DFT results

1. Si3Te4 [R-3m]: HSE06 (remark: doubtful: it includes the strain energy of another functional's geometry) formation energy 0.14 eV/atom
2. Hf2Si [P6_3/mmc]: PET-OMat-S (machine-learned potential) formation energy -0.45 eV/atom [lab value: Hf2Si (I4/mcm): formation enthalpy = -190 kJ/mol (298 K)]
3. GaCuSiSe4 [I-4]: r2SCAN formation energy -0.55 eV/atom
4. Sn2CSi [C2]: PBEsol formation energy 0.45 eV/atom